Simulation summary

According to r2SCAN-D4//ωB97X-D3(BJ), the gas-phase dissociative electron attachment e⁻ + GaH3(py) → GaH2(py) + H⁻ (py: pyridine) (remark: not checked against measurements) has a thermochemical threshold energy at 0 K of 2.54 eV. According to ωB97M-V//ωB97X-D3(BJ), the gas-phase dissociation TiCl3(SMe)⁺ → TiCl2(SMe)⁺ (rearranged) + Cl (remark: not checked against measurements) has a dissociation energy at 0 K of 2.91 eV. At the a collision-limit estimate on ωB97M(2)//PBE0-D3(BJ) level, the gas-phase reaction BMeCl2 → BMeCl + Cl (remark: not checked against measurements) shows a log10 of an upper bound on the high-pressure rate constant in s⁻¹ (200 °C) of -38.7, a log10 of an upper bound on the high-pressure rate constant in s⁻¹ (300 °C) of -28.9 and a log10 of an upper bound on the high-pressure rate constant in s⁻¹ (400 °C) of -22.0. According to r2SCAN+rVV10, the reaction Si-H* + Si3H8 → Si-SiH(SiH3)2* + H2 on Si(100)-(2×1):H with one H per dimer atom (lateral cell area: 1.18 nm²) has a H-H distance at the transition state (a bond that the reaction forms) of 0.79 Å, a Si-Si distance at the transition state (a bond that the reaction forms) of 3.78 Å, a Si-H distance at the transition state (a bond that the reaction breaks, shorter of two) of 2.23 Å, a Si-H distance at the transition state (a bond that the reaction breaks, longer of two) of 2.47 Å and a lower bound on the transition state's imaginary frequency of 257 cm-1. At the CCSD(T)//ωB97X-D3(BJ) level, the gas-phase dissociative ionization e⁻ + GaH2Et → GaH2⁺ + C2H5 + 2 e⁻ (remark: not checked against measurements) shows a thermochemical threshold energy at 0 K of 10.05 eV. According to HSE, Ru_i in rhombohedral MoS2 (chemical potentials referenced to the elemental phases) (remark: a lower state may be missing; a hybrid suits this metal reservoir poorly; not checked against measurements) has a formation energy with Fermi level at valence band top (charge -2) of 4.59 eV. At the r2SCAN+SOC + Boltzmann transport with a constant relaxation time level, Ba3Ge2N2 [#11] (r²SCAN meta-GGA geometry, axes labelled c, a, b from longest to shortest) (remark: the same calculation in r2SCAN missed its lab check on Hall coefficients for a constant mean free path; without dispersion, so weakly bound layers or chains may lie too far apart; a component's sign depends on the scattering that is assumed; so anisotropic that a polycrystal's value can lie far from the mean; numerically unsure, as it hardly conducts in one direction) shows an ordinary weak-field Hall coefficient at 295 K (negative if electron-like) (averaged over directions) of -11.3 ×10⁻¹⁰ m³/C. According to r2SCAN+rVV10, a Pca2_1 ZrO2 (100) slab in vacuum (12 cation layers) (polar along c, both faces bare) (remark: not checked against measurements) has a mean bond length of O bound to 2 cations (at the surface) of 2.02 Å, a mean Bader charge of O bound to 2 cations (at the surface) of -1.27 e, a mean bond length of O bound to 3 cations (at the surface) of 2.09 Å, a mean Bader charge of O bound to 3 cations (at the surface) of -1.32 e, a mean bond length of O bound to 4 cations (at the surface) of 2.24 Å and a mean Bader charge of O bound to 4 cations (at the surface) of -1.35 e. According to RPBE + transition-state theory with r2SCAN vibrations, RhSi [#62] (Si-rich by 0.2 at.%) (remark: the same calculation in r2SCAN missed its lab check on diffusion in compounds; a lower path may exist) has a Arrhenius activation energy at 300 °C of the net-transport (not tracer) diffusivity of whole formula units (along c) of 2.72 eV, a log10 of the net-transport (not tracer) diffusivity of whole formula units in cm²/s at 100 °C (along c) of -41.4, a log10 of the net-transport (not tracer) diffusivity of whole formula units in cm²/s at 300 °C (along c) of -28.6 and a log10 of the net-transport (not tracer) diffusivity of whole formula units in cm²/s at 400 °C (along c) of -25.1. According to r²SCAN, a Ga atom (bonded to 4 O; 3.44 Å from the defect) at interstitial H (charge +1; as a hydroxyl; nearest metals Zn at 2.5 Å, In at 2.6 Å, Ga at 2.6 Å, Zn at 2.6 Å and Zn at 2.8 Å) in amorphous InGaZnO4 of low density (4.75 g/cm³) (remark: such values missed their lab check; a learned potential made the glass; includes a lasting rearrangement of the glass) has a quadrupole coupling C_Q of ⁷¹Ga of 20.1 MHz and a field-gradient asymmetry η of 0.76. At the GGA-PBEsol level, Al on Hf's site in a stack of monoclinic HfO2(010) between W(110) electrodes (at interface 1, 3.0 Å from the electrode's outer plane, bonded to 5 O, 9.4×10¹³ per cm²) (remark: one site in one model) shows a number of Bader electrons that the electrode gains from the defect of -0.47 and a Bader charge of the Al atom of 2.52 e. At the PBEsol at r2SCAN's lattice level, H_i-Al_Ga in monoclinic Ga2O3 (+1 charge state, 6-fold coordinated Ga site, Cs symmetry) shows a bond length H-O (at the defect) of 0.990 Å, a distance H···O (to the nearest acceptor that the defect's H faces) of 2.17 Å and a mean distance from Al to 3 O neighbours (for the defect's Al) of 1.893 Å. At the r2SCAN+rVV10 level, HBr adsorbed on fluorinated bixbyite In2O3(111), with 3.4 bridging F per nm² (coverage 0.56 per nm², reacted: split into Br (on In) and H (on O), 1 Br-H bond opened) (remark: not checked against measurements; other products may be lower) shows a reactive adsorption energy from the gas (negative if exothermic) of -2.04 eV. According to GGA-PBEsol, anatase-phase TiO2 with 2 Sc substituted for Ti and 1 O atom removed in a cell of 24 formula units (lowest arrangement found, stress-free, space group Pmm2, the ideal anatase cell's axes a ≤ b, single domain at 0 K and fixed strain) (remark: the same calculation in r2SCAN+rVV10 missed its lab check) has a mean static permittivity of 50.0, a static permittivity along a of 69.0, a static permittivity along b of 55.2 and a static permittivity along c of 25.8. According to RPBE + harmonic transition-state theory on rescaled r2SCAN geometries and vibrations, interstitial oxygen (O_i) diffusion in PtAl2 [#225] (remark: not checked against measurements; a lower, broken-up form of the interstitial isn't counted) has a log10 of the diffusivity in m²/s (100 °C) of -9.8, a log10 of the diffusivity in m²/s (400 °C) of -8.6, a log10 of the diffusivity in m²/s (800 °C) of -8.1, an activation energy of diffusion (Arrhenius slope at 400 °C) of 0.19 eV and a log10 of the diffusion prefactor D0 in m²/s (400 °C) of -7.2. At the r²SCAN level, an O atom (bonded to 2 In and 1 Ga; to 2 In and 2 Ga without the defect; 2.67 Å from the defect) at interstitial H (charge -1; as H on metal; nearest metals Ga at 1.6 Å, Zn at 2.1 Å, Ga at 2.7 Å, Ga at 3.1 Å and Ga at 3.2 Å) in amorphous In-Ga-Zn oxide (In:Ga:Zn = 1:2:1) (remark: such values missed their lab check; a learned potential made the glass; usually not the lowest form at this charge; includes a lasting rearrangement of the glass; the sign means little, as η is near 1) shows a quadrupole coupling C_Q of ¹⁷O of -2.87 MHz and a field-gradient asymmetry η of 0.98. At the LAK + defect scattering theory level, In_Mo in MoSi2 [#139] (remark: not checked against measurements; only the initial slope, as a whole at.% may add far less; may not be converged with the cell's size) shows a residual resistivity in the dilute limit (averaged over directions) of 293 μΩ cm per at.%. At the RPBE//rev-vdW-DF2 level, the reaction CHNH2* → CHNH* + H* on Ru/Si-terminated CsCl-type RuSi(110) (remark: not checked against measurements) shows a reaction energy (each species adsorbed separately) of 0.32 eV. According to LDA, orthorhombic Pca2₁ HfO2 ((111)-oriented film, ε = 0% (biaxial), monodomain, x1 along the long cell axis, x3 along P referenced to fluorite) (remark: not checked against measurements) has an elastic constant C44 of 97 GPa, an elastic constant C55 of 103 GPa and an elastic constant C66 of 145 GPa. According to ωB97M-V//ωB97X-D3(BJ), the fragmentation pathway [SO(OH)2]⁺ → S(OH)2 + [O]⁺ (gas phase) (parent molecule: sulfurous acid) (remark: not checked against measurements) has a dissociation energy at 0 K of 8.38 eV. At the HSE level, Zn-substituted polar orthorhombic Hf0.5Zr0.5O2 with Zn on 3.12% of cation sites and 1.56% of the O sites vacant to compensate it (stress-free, Zr16Hf15ZnO63 SQS supercell, one configuration) (remark: not checked against measurements) shows a mean optical permittivity of 4.51. According to ωB97X-D3(BJ), the transition state of the gas-phase reaction Hf(N(CH3)2)4 + cyclo[CH2SiH2CH2SiH2] → Hf(CH2SiH2CH2SiH2N(CH3)2)(N(CH3)2)3 (singlet path; second reactant: a molecular model of a carbosilane ring of two Si; surface modeled: a low-k organosilicate) (remark: another of the model's groups binds in the highest saddle, which may lie too low) has a magnitude of the imaginary frequency of 148 cm-1, a Hf-Si distance (additional bond between the two reactants) of 2.85 Å, a Hf-Si Mayer bond order (additional bond between the two reactants) of 0.22, a Hf-H distance (additional bond between the two reactants) of 2.32 Å, a Hf-H Mayer bond order (additional bond between the two reactants) of 0.20 and a total Hirshfeld charge on the first reactant's atoms of 0.10 e. At the HSE level, a Si vacancy near the interface of Si3N4 on Si(001) (1.1 Å into the Si from interface 2, at a site bonded to 2 N + 2 Si) (remark: one site in one model; this method missed its lab check) shows an isotropic Si-29 hyperfine coupling of the atom with the most spin (charge state +1) of -233.9 MHz. According to r2SCAN-D4//PBE0-D3(BJ), the gas-phase reaction BiH2(OtBu) → BiH + tBuOH (remark: not checked against measurements; spin-orbit coupling is treated only roughly) has a reaction enthalpy at 298 K of -2.6 kJ/mol. According to GGA-PBEsol, orthorhombic Cu2GeSe3 [Imm2] (r2SCAN structure, axes a < c < b) (remark: it has a gap, or nearly one, in some functional, so may be no metal) has a product ρλ of resistivity and mean free path (constant mean free path, along a) of 60.6 ×10⁻¹⁶ Ω m², a product ρλ of resistivity and mean free path (constant mean free path, along b) of 199 ×10⁻¹⁶ Ω m², a product ρλ of resistivity and mean free path (constant mean free path, along c) of 108 ×10⁻¹⁶ Ω m² and a product ρλ of resistivity and mean free path (constant mean free path, from the conductivity's mean over directions) of 97.5 ×10⁻¹⁶ Ω m². According to r2SCAN+rVV10, one H2 molecule in a-Al3O3N (transition state at the bottleneck of one cell, in a ring of 5 Al, 2 N and 3 O atoms, centered 1.67 Å from the nearest atom of the unperturbed glass, shortest contact H–O 1.71 Å) (remark: a learned potential made the glass; bonds of the glass change; for the intact gas, which may also react with the glass) has a harmonic wavenumber of the guest with the glass held still (highest mode) of 4160 cm-1, a harmonic wavenumber of the guest with the glass held still (2nd highest mode) of 1230 cm-1, a harmonic wavenumber of the guest with the glass held still (3rd highest mode) of 920 cm-1, a harmonic wavenumber of the guest with the glass held still (4th highest mode) of 880 cm-1 and a harmonic wavenumber of the guest with the glass held still (5th highest mode) of 620 cm-1. At the HSE level, N on P's site in zinc-blende InP [F-43m] (with the pure elements as reservoirs) (remark: not checked against measurements) shows a formation energy with Fermi level in mid gap of 1.69 eV, a most stable charge with Fermi level in mid gap of 0.00 e and a formation energy with Fermi level at valence band top (charge 0) of 1.69 eV. At the ωB97M-V/SMD//B3LYP-D4 level, the HF-assisted H2O2 oxidation of the Si-Si bond of the Si model cluster Si(SiH3)(OH)2-SiH3 in aqueous solution (microsolvated by 3 additional waters, 1 M etchant with its components preassociated, oxidation via a stepwise route) (remark: this method missed its lab check; the change with temperature is unreliable) shows a Gibbs energy barrier at 80 °C (largest rise from the reactants or any minimum reached first) of 100.3 kJ/mol and a log10 of the Eyring rate per bond in s⁻¹ (80 °C, 1 mol/L of preassociated etchant) of -2.0. At the PBEsol + Boltzmann transport with a constant mean free path level, Na2Au [#140] (relaxed using the r2SCAN functional) (remark: the same calculation in r2SCAN missed its lab check; a component's sign depends on the scattering that is assumed; so anisotropic that a polycrystal's value can lie far from the mean) shows an ordinary weak-field Hall coefficient at 295 K (negative if electron-like) (field along a) of -1.99 ×10⁻¹⁰ m³/C, an ordinary weak-field Hall coefficient at 295 K (negative if electron-like) (field along c) of -0.309 ×10⁻¹⁰ m³/C and an ordinary weak-field Hall coefficient at 295 K (negative if electron-like) (averaged over directions) of -1.43 ×10⁻¹⁰ m³/C. According to ωB97M-V//ωB97X-D3(BJ), electron attachment to an isolated SiCl(NH2)3 molecule with dissociation into neutral SiCl(NH2)2 and the NH2⁻ anion (remark: not checked against measurements) has a thermochemical threshold energy at 0 K of 4.17 eV. According to PBE0-D3(BJ), the gas-phase reaction Mg(OH)2 → Mg(OH) + OH (remark: not checked against measurements) has a bond dissociation enthalpy at 298 K of 428.0 kJ/mol and a reaction entropy at 298 K and 1 bar of 133 J/(mol K). At the r2SCAN ΔSCF on r2SCAN+rVV10 geometries level, a Si atom (bonded to 2 N and 2 C) of intact adsorbed SiMe2(NMe2)2 on clean (110) surface of NiAl (surface coverage 1.08 nm⁻²) (remark: not checked against measurements; the hole is probably overscreened in this small cell) shows a core-level Si 2p3/2 binding-energy shift (relative to Si bonded to 2 N and 2 C in gaseous SiMe2(NMe2)2, after adding the adsorbate-free surface's work function) of 1.14 eV and a final-state (screening) part of the Si 2p3/2 shift (relative to Si bonded to 2 N and 2 C in gaseous SiMe2(NMe2)2, after adding the adsorbate-free surface's work function) of -1.67 eV.